r2SCAN with HSE06 band edges gives Ga on the Te site in GaBiTeO6 [P312] (under the most favorable growth conditions for the defect) a charge-state -2 formation energy (EF at the VB maximum) of 5.50 eV and a charge-state -3 formation energy (EF at the VB maximum) of 6.14 eV. r2SCAN with spin–orbit coupling predicts that Pt6Co2V [Fmmm] has a MAE density of 3.96 MJ/m³, a magnetocrystalline anisotropy energy of 1.0 meV per magnetic atom, an anisotropy field Ba of 27 T, a dimensionless magnetic hardness (κ) of 6.08 and an upper bound on (BH)_max of 27 kJ/m³. r2SCAN with HSE06 band edges gives a Ti-for-Nb substitution in Nb2Li8O9 [P-1] (most favourable growth environment for this defect, position 2i, (x, y, z) = (0.14, 0.12, 0.86)) (remark: further charges may be stable) a formation energy for EF in the middle of the band gap of -0.07 eV. r2SCAN with spin–orbit coupling gives Ni10ZrLa [Pmmm] a MAE density of 0.094 MJ/m³, a magnetocrystalline anisotropy energy of 0.0093 meV per magnetic atom, an anisotropy field Ba of 0.97 T, a dimensionless magnetic hardness (κ) of 1.41 and an upper bound on (BH)_max of 12 kJ/m³. r2SCAN meta-GGA gives Os-189 Moessbauer spectrometry of OsYPO [P4/nmm] a Mössbauer quadrupole coupling of osmium of 16.57 mm/s, an EFG Vzz (Os) of 23.3 ×10²¹ V/m² and an EFG asymmetry parameter η at the Os site of 0.00. r2SCAN with spin–orbit coupling predicts that holes in IrP3O9 [P-1] (remark: The holes are so heavy that they may hop rather than move in bands, which the calculation assumes) has a thermoelectric power (TEP) at 300 K with doping of 1e+21 per cubic centimetre of 147 μV K⁻¹. r2SCAN meta-GGA gives AgPdS2O8 [C2/m] (for T = 300 K) a lattice contribution to the thermal conductivity along a within one grain of size 100 nm of 1.1 W/m-K and a phonon thermal conductivity in the b direction inside one 100 nm grain of 2.7 W/m-K. r2SCAN meta-GGA gives AlCo2Nb2 [P4/mbm] a TCW of -236 K.